Task: estimate the r2SCAN result for Li6 O7 Si2 (P-421m, No. 113).
Answer: vibrational free energy (50 K) 87 meV/atom, vibrational free energy (100 K) 86 meV/atom, vibrational free energy (200 K) 80 meV/atom, vibrational free energy (298 K) 69 meV/atom, vibrational free energy (600 K) 2 meV/atom and vibrational free energy (1000 K) -139 meV/atom

Task: estimate the r2SCAN result for Bi1 I1 Mg1 O6 (P312, No. 149).
Answer: vibrational free energy (50 K) 69 meV/atom, vibrational free energy (100 K) 67 meV/atom, vibrational free energy (200 K) 58 meV/atom, vibrational free energy (298 K) 41 meV/atom, vibrational free energy (600 K) -45 meV/atom and vibrational free energy (1000 K) -213 meV/atom

Task: estimate the r2SCAN result for Al1 O4 Si1 Tl1 (Pnma, No. 62).
Answer: vibrational free energy (50 K) 81 meV/atom, vibrational free energy (100 K) 77 meV/atom, vibrational free energy (200 K) 64 meV/atom, vibrational free energy (298 K) 44 meV/atom, vibrational free energy (600 K) -51 meV/atom and vibrational free energy (1000 K) -229 meV/atom

Q: What does r2SCAN give for the magnesium selenide MgSe2 (Pnnm, No. 58)?
A: The vibrational free energy (50 K) is 31 meV/atom, the vibrational free energy (100 K) is 26 meV/atom, the vibrational free energy (200 K) is 7 meV/atom, the vibrational free energy (298 K) is -24 meV/atom, the vibrational free energy (600 K) is -160 meV/atom and the vibrational free energy (1000 K) is -401 meV/atom.

Q: What does r2SCAN give for the rubidium cobalt selenide RbCo2Se3 (Cmcm, No. 63)?
A: The vibrational free energy (50 K) is 24 meV/atom, the vibrational free energy (100 K) is 18 meV/atom, the vibrational free energy (200 K) is -9 meV/atom, the vibrational free energy (298 K) is -46 meV/atom, the vibrational free energy (600 K) is -205 meV/atom and the vibrational free energy (1000 K) is -475 meV/atom.

Task: estimate the r²SCAN+rVV10 result for the cesium mercury selenide Cs2HgSe2 (Pbam, No. 55).
Answer: vibrational free energy (50 K) 12 meV/atom, vibrational free energy (100 K) 0.0 meV/atom, vibrational free energy (200 K) -38 meV/atom, vibrational free energy (298 K) -89 meV/atom, vibrational free energy (600 K) -289 meV/atom and vibrational free energy (1000 K) -614 meV/atom

Q: What does r²SCAN+rVV10 give for AgC6F5 (Cmcm)?
A: The vibrational free energy (50 K) is 112 meV/atom, the vibrational free energy (100 K) is 110 meV/atom, the vibrational free energy (200 K) is 100 meV/atom, the vibrational free energy (298 K) is 84 meV/atom, the vibrational free energy (600 K) is 6 meV/atom and the vibrational free energy (1000 K) is -144 meV/atom.

Task: estimate the r2SCAN result for the cobalt gallium sulfide CoGa2S4 (I-42m, No. 121).
Answer: vibrational free energy (50 K) 43 meV/atom, vibrational free energy (100 K) 40 meV/atom, vibrational free energy (200 K) 26 meV/atom, vibrational free energy (298 K) 2 meV/atom, vibrational free energy (600 K) -112 meV/atom and vibrational free energy (1000 K) -321 meV/atom

Q: What does r²SCAN+U give for the manganese gallium niobium oxide MnGaNbO6 (P42nm, No. 102)?
A: The vibrational free energy (50 K) is 73 meV/atom, the vibrational free energy (100 K) is 73 meV/atom, the vibrational free energy (200 K) is 66 meV/atom, the vibrational free energy (298 K) is 53 meV/atom, the vibrational free energy (600 K) is -23 meV/atom and the vibrational free energy (1000 K) is -177 meV/atom.

Task: estimate the r2SCAN result for BiGaSeO6 (P-31c).
Answer: vibrational free energy (50 K) 70 meV/atom, vibrational free energy (100 K) 68 meV/atom, vibrational free energy (200 K) 59 meV/atom, vibrational free energy (298 K) 42 meV/atom, vibrational free energy (600 K) -43 meV/atom and vibrational free energy (1000 K) -210 meV/atom

Q: What does r²SCAN+rVV10 give for C5H5Cs (Pnma, No. 62)?
A: The vibrational free energy (50 K) is 202 meV/atom, the vibrational free energy (100 K) is 200 meV/atom, the vibrational free energy (200 K) is 192 meV/atom, the vibrational free energy (298 K) is 180 meV/atom, the vibrational free energy (600 K) is 123 meV/atom and the vibrational free energy (1000 K) is 10 meV/atom.

Task: estimate the r2SCAN result for ZrNi2Si2 (I4/mmm).
Answer: vibrational free energy (50 K) 47 meV/atom, vibrational free energy (100 K) 45 meV/atom, vibrational free energy (200 K) 34 meV/atom, vibrational free energy (298 K) 13 meV/atom, vibrational free energy (600 K) -92 meV/atom and vibrational free energy (1000 K) -288 meV/atom

Task: estimate the r²SCAN+rVV10 result for the indium sulfide InS (C2/m, No. 12).
Answer: vibrational free energy (50 K) 31 meV/atom, vibrational free energy (100 K) 27 meV/atom, vibrational free energy (200 K) 6 meV/atom, vibrational free energy (298 K) -26 meV/atom, vibrational free energy (600 K) -165 meV/atom and vibrational free energy (1000 K) -408 meV/atom

Q: What does r²SCAN+U give for the strontium nickel iridium oxide Sr3NiIrO6 (R-3c, No. 167)?
A: The vibrational free energy (50 K) is 52 meV/atom, the vibrational free energy (100 K) is 50 meV/atom, the vibrational free energy (200 K) is 37 meV/atom, the vibrational free energy (298 K) is 16 meV/atom, the vibrational free energy (600 K) is -87 meV/atom and the vibrational free energy (1000 K) is -281 meV/atom.

Task: estimate the r²SCAN+U result for Mg14ZnNiO16 (P4/mmm).
Answer: vibrational free energy (50 K) 72 meV/atom, vibrational free energy (100 K) 72 meV/atom, vibrational free energy (200 K) 67 meV/atom, vibrational free energy (298 K) 56 meV/atom, vibrational free energy (600 K) -14 meV/atom and vibrational free energy (1000 K) -162 meV/atom

Task: estimate the r²SCAN+U result for Sr2Fe2O5 (Ima2).
Answer: vibrational free energy (50 K) 56 meV/atom, vibrational free energy (100 K) 54 meV/atom, vibrational free energy (200 K) 43 meV/atom, vibrational free energy (298 K) 24 meV/atom, vibrational free energy (600 K) -74 meV/atom and vibrational free energy (1000 K) -260 meV/atom

Q: What does r2SCAN give for the praseodymium zirconium fluoride PrZr2F11 (Ibam, No. 72)?
A: The vibrational free energy (50 K) is 50 meV/atom, the vibrational free energy (100 K) is 48 meV/atom, the vibrational free energy (200 K) is 35 meV/atom, the vibrational free energy (298 K) is 13 meV/atom, the vibrational free energy (600 K) is -93 meV/atom and the vibrational free energy (1000 K) is -291 meV/atom.

Q: What does r2SCAN give for the bismuth titanium ruthenium oxide BiTiRuO6 (P312, No. 149)?
A: The vibrational free energy (50 K) is 63 meV/atom, the vibrational free energy (100 K) is 61 meV/atom, the vibrational free energy (200 K) is 51 meV/atom, the vibrational free energy (298 K) is 33 meV/atom, the vibrational free energy (600 K) is -59 meV/atom and the vibrational free energy (1000 K) is -236 meV/atom.

Task: estimate the r2SCAN result for the palladium indium selenide Pd8In2Se (P4/mmm, No. 123).
Answer: vibrational free energy (50 K) 24 meV/atom, vibrational free energy (100 K) 19 meV/atom, vibrational free energy (200 K) -5 meV/atom, vibrational free energy (298 K) -40 meV/atom, vibrational free energy (600 K) -190 meV/atom and vibrational free energy (1000 K) -450 meV/atom

Q: What does r2SCAN give for Na2 S5 Si2 (Cmcm, No. 63)?
A: The vibrational free energy (50 K) is 46 meV/atom, the vibrational free energy (100 K) is 42 meV/atom, the vibrational free energy (200 K) is 25 meV/atom, the vibrational free energy (298 K) is -1 meV/atom, the vibrational free energy (600 K) is -120 meV/atom and the vibrational free energy (1000 K) is -336 meV/atom.

Task: estimate the r2SCAN result for the strontium lanthanum ruthenium oxide Sr2LaRuO6 (P21/c, No. 14).
Answer: vibrational free energy (50 K) 53 meV/atom, vibrational free energy (100 K) 50 meV/atom, vibrational free energy (200 K) 38 meV/atom, vibrational free energy (298 K) 17 meV/atom, vibrational free energy (600 K) -87 meV/atom and vibrational free energy (1000 K) -281 meV/atom

Task: estimate the r2SCAN result for the palladium rhodium fluoride PdRhF6 (R-3, No. 148).
Answer: vibrational free energy (50 K) 55 meV/atom, vibrational free energy (100 K) 53 meV/atom, vibrational free energy (200 K) 42 meV/atom, vibrational free energy (298 K) 22 meV/atom, vibrational free energy (600 K) -76 meV/atom and vibrational free energy (1000 K) -263 meV/atom

Task: estimate the r²SCAN+U result for the hafnium tantalum molybdenum oxide HfTaMoO6 (P-31c, No. 163).
Answer: vibrational free energy (50 K) 68 meV/atom, vibrational free energy (100 K) 67 meV/atom, vibrational free energy (200 K) 58 meV/atom, vibrational free energy (298 K) 42 meV/atom, vibrational free energy (600 K) -42 meV/atom and vibrational free energy (1000 K) -209 meV/atom

Task: estimate the r²SCAN+rVV10 result for the rubidium gold sulfide RbAuS (Cmcm, No. 63).
Answer: vibrational free energy (50 K) 22 meV/atom, vibrational free energy (100 K) 14 meV/atom, vibrational free energy (200 K) -17 meV/atom, vibrational free energy (298 K) -59 meV/atom, vibrational free energy (600 K) -230 meV/atom and vibrational free energy (1000 K) -516 meV/atom

Q: What does r2SCAN give for Fe2Co3Ge (P-3m1)?
A: The vibrational free energy (50 K) is 40 meV/atom, the vibrational free energy (100 K) is 39 meV/atom, the vibrational free energy (200 K) is 27 meV/atom, the vibrational free energy (298 K) is 5 meV/atom, the vibrational free energy (600 K) is -105 meV/atom and the vibrational free energy (1000 K) is -309 meV/atom.

Task: estimate the r2SCAN result for β-V2N (P-31m, No. 162).
Answer: vibrational free energy (50 K) 71 meV/atom, vibrational free energy (100 K) 70 meV/atom, vibrational free energy (200 K) 64 meV/atom, vibrational free energy (298 K) 50 meV/atom, vibrational free energy (600 K) -26 meV/atom and vibrational free energy (1000 K) -182 meV/atom

Task: estimate the r2SCAN result for baddeleyite-type HfO2.
Answer: vibrational free energy (50 K) 68 meV/atom, vibrational free energy (100 K) 67 meV/atom, vibrational free energy (200 K) 59 meV/atom, vibrational free energy (298 K) 43 meV/atom, vibrational free energy (600 K) -41 meV/atom and vibrational free energy (1000 K) -207 meV/atom

Task: estimate the r²SCAN+rVV10 result for the cesium gadolinium mercury selenide CsGdHgSe3 (Cmcm, No. 63).
Answer: vibrational free energy (50 K) 17 meV/atom, vibrational free energy (100 K) 9 meV/atom, vibrational free energy (200 K) -22 meV/atom, vibrational free energy (298 K) -65 meV/atom, vibrational free energy (600 K) -241 meV/atom and vibrational free energy (1000 K) -535 meV/atom

Task: estimate the r2SCAN result for PtSnO4 (I41md).
Answer: vibrational free energy (50 K) 74 meV/atom, vibrational free energy (100 K) 73 meV/atom, vibrational free energy (200 K) 65 meV/atom, vibrational free energy (298 K) 50 meV/atom, vibrational free energy (600 K) -31 meV/atom and vibrational free energy (1000 K) -192 meV/atom

Q: What does r²SCAN+rVV10 give for the lead cadmium bromide Pb2CdBr6 (P-3, No. 147)?
A: The vibrational free energy (50 K) is 14 meV/atom, the vibrational free energy (100 K) is 5 meV/atom, the vibrational free energy (200 K) is -29 meV/atom, the vibrational free energy (298 K) is -75 meV/atom, the vibrational free energy (600 K) is -260 meV/atom and the vibrational free energy (1000 K) is -566 meV/atom.

Q: What does r²SCAN+U give for Cs2MnP2O7 (Pnma)?
A: The vibrational free energy (50 K) is 77 meV/atom, the vibrational free energy (100 K) is 73 meV/atom, the vibrational free energy (200 K) is 58 meV/atom, the vibrational free energy (298 K) is 36 meV/atom, the vibrational free energy (600 K) is -65 meV/atom and the vibrational free energy (1000 K) is -251 meV/atom.

Q: What does r²SCAN+U give for B1 Bi1 Ni2 O10 P2 (P21/m, No. 11)?
A: The vibrational free energy (50 K) is 92 meV/atom, the vibrational free energy (100 K) is 91 meV/atom, the vibrational free energy (200 K) is 83 meV/atom, the vibrational free energy (298 K) is 70 meV/atom, the vibrational free energy (600 K) is -2 meV/atom and the vibrational free energy (1000 K) is -148 meV/atom.